Computed values

formula  space group  system  method  result
potassium cobalt zirconium oxide K$_{2}$Co$_{2}$ZrO$_{6}$  C2/m  -  PBE+U  a-axis lattice constant 10.28 angstrom; unit-cell parameter b 5.953 angstrom; unit-cell parameter c 6.749 angstrom; angle β between the conventional lattice vectors a and c 120.3 degrees
lithium indium oxide (LiInO$_{2}$)  I4$_{1}$/amd  (001) plane strained biaxially by +3%  PBEsol  average electron effective mass 0.31 m_e
Ga4TeSeS2  Fmm2  -  SevenNet-0 (machine-learned potential)  volume per atom 25.5 Å3/atom
GeSn$_{3}$Si$_{2}$N$_{8}$  C2  under biaxial strain of +1.5% in the (001) plane, other dimensions fixed  PBEsol  mean nearest-neighbour distance 1.826 angstrom; shortest center-to-vertex distance in the Sn coordination polyhedron 2.024 angstrom; longest Sn–neighbour distance in the first coordination sphere 2.080 angstrom